formula, space group, system, theory, surface energy per unit area [J/m2]
Pd4Cu3Al2, P-3m1, "(10-10) surface, 10.9 Å film", EAM (force field), 1.51